Simulation summary

We ran DFT (r2SCAN) on Ga-on-Hf substitutional defect near the amorphous HfO₂/amorphous InGaZn₄O₇ heterointerface (distance to interface 2 = 2.1 Å, in a-HfO₂, O coordination number 8) (remark: one site in one model; a metastable level in HSE06; the glass itself may hold the carrier; the same calculation in HSE06 missed its lab check) and found that its trap energy ET − EV for the 0/-1 transition, with respect to the a-InGaZn₄O₇ valence band is 0.57 eV.

When defect complex of an oxygen vacancy and an added nitrogen atom near the a-Al₂O₃/a-InGaZn₄O₇ heterointerface (0.2 Å into the a-InGaZn₄O₇ from interface 2) is calculated with hybrid DFT (HSE06) (remark: one site in one model; a metastable level; the glass itself may hold the carrier; includes a wider rearrangement of the stack; this method missed its lab check), the trap energy ET − EV for the +3/+2 transition, with respect to the a-InGaZn₄O₇ valence band is 1.92 eV.